Simulation summary

beta-zinc diphosphide (space group P21/c, no. 14), (100) surface plane
functional: r2SCAN meta-GGA
surface energy per unit area: 0.60 J m-2